Simulation summary

InGaZnO4 (amorphous, quench rate = 270 K/ps), Zn atom (neighbours O at 1.98, 2.07, 2.12 and 2.17 Å; H at 1.73 Å; nearest metal Zn at 2.78 Å; 1.73 Å from the defect) at interstitial H (charge -1; as H on metal; nearest metals Zn at 1.7 Å, In at 1.9 Å, Zn at 2.6 Å, Ga at 2.8 Å and Ga at 3.0 Å); LAK on r2SCAN geometries (remark: such values missed their lab check; a learned potential made the glass; usually not the lowest form at this charge; the sign means little, as η is near 1); ⁶⁷Zn NMR quadrupolar coupling parameter C_Q: -10.9 MHz; asymmetry parameter of the nuclear quadrupole interaction: 0.99
amorphous In-Ga-Zn-O (In:Ga:Zn = 1:1:2), Zn atom (bonded to 4 O; to 5 O without the defect; 3.11 Å from the defect) at an O vacancy holding two H (charge 0; as two H on metals; the missing O was bonded to 2 In and 2 Zn; nearest metals Zn at 1.8 Å, In at 2.2 Å, In at 2.4 Å, Zn at 3.0 Å and Ga at 3.4 Å); HSE06 on r2SCAN geometries (remark: such values missed their lab check; a learned potential made the glass); ⁶⁷Zn NMR quadrupolar coupling parameter C_Q: -27.2 MHz